Task: estimate the rMS-RPBEl result for a neutral P-on-Nb antisite (P<sub>Nb</sub>) (site 2 of 5) in monoclinic ordered Ta<sub>0.375</sub>Nb<sub>0.625</sub>P [No. 8] (32-atom simulation cell).
Answer: density of states within about 0.4 eV of the Fermi level 0.335 states/eV per atom

Task: estimate the DFT-PBEsol result for Ni3Ga2Al [P-3m1].
Answer: density of states within about 0.4 eV of the Fermi level 0.450 states/eV per atom

Q: What does DFT-PBEsol give for HfTiIr4Zn2 [I-4m2]?
A: The density of states within about 0.4 eV of the Fermi level is 0.369 states/eV per atom.

Task: estimate the DFT-HSE06 result for Zr5CSb3 [P63/mcm].
Answer: density of states within about 0.4 eV of the Fermi level 0.456 states/eV per atom

Q: What does DFT-r2SCAN give for a neutral Pt-site vacancy (V<sub>Pt</sub>) (site 1 of 4) in tetragonal Pt<sub>9</sub>AuCu<sub>2</sub> [No. 123] (48-atom simulation cell)?
A: The density of states within about 0.4 eV of the Fermi level is 0.833 states/eV per atom.

Q: What does vdW-DF3-opt1 give for Hg substituting for Au in Mg5AuZn2 [I4/mcm] (25% Hg)?
A: The density of states within about 0.4 eV of the Fermi level is 0.326 states/eV per atom.

Task: estimate the DFT (LDA) result for Se substituting for P in BaIrP [P213] (1 in 8).
Answer: density of states within about 0.4 eV of the Fermi level 0.284 states/eV per atom

Q: What does DFT-HSE06 give for monoclinic ordered In<sub>1.5</sub>Al<sub>1.5</sub>N<sub>2</sub>As [No. 8]?
A: The density of states within about 0.4 eV of the Fermi level is 0.053 states/eV per atom.

Task: estimate the DFT-PBEsol result for a La dopant on an Y site (La<sub>Y</sub>) in tetragonal YZn<sub>2</sub>Ga<sub>2</sub> [No. 139] (dopant: La, 20%) (remark: doubtful: differences from other cells or methods may come from unequal k-meshes, smearings or other settings).
Answer: density of states within about 0.4 eV of the Fermi level 0.275 states/eV per atom

Task: estimate the DFT-HSE06 result for a Pb dopant on a Pt site (Pb<sub>Pt</sub>) in Cr3Si-type V<sub>3</sub>Pt (substituted fraction x = 1/8).
Answer: density of states within about 0.4 eV of the Fermi level 0.699 states/eV per atom

Q: What does r2SCAN+SOC give for orthorhombic MgY<sub>6</sub>Ru<sub>5</sub> [No. 71]?
A: The density of states within about 0.4 eV of the Fermi level is 0.597 states/eV per atom.

Q: What does DFT-r2SCAN give for orthorhombic TeSe [No. 19] (remark: doubtful)?
A: The density of states within about 0.4 eV of the Fermi level is 0.376 states/eV per atom.

Task: estimate the vdW-DF3-opt2 result for orthorhombic Ca<sub>2</sub>TaPt<sub>3</sub>Ge<sub>4</sub> [No. 21].
Answer: density of states within about 0.4 eV of the Fermi level 0.420 states/eV per atom

Q: What does HISS give for a Rh dopant on a Sn site (Rh<sub>Sn</sub>) in A15 V<sub>3</sub>Sn [No. 223] (dopant: Rh, 25%)?
A: The density of states within about 0.4 eV of the Fermi level is 0.704 states/eV per atom.

Q: What does LAK give for HfTi2PtAu2Al3 [Amm2]?
A: The density of states within about 0.4 eV of the Fermi level is 0.425 states/eV per atom.

Task: estimate the r2SCAN+rVV10 result for a Sn dopant on a Ta site (Sn<sub>Ta</sub>) in 1T-tantalum disulfide (substituted fraction x = 1/18) (remark: doubtful: the cells may differ in a second way, such as a distortion that only some of them made, so their differences needn't come from the stated change).
Answer: density of states within about 0.4 eV of the Fermi level 0.421 states/eV per atom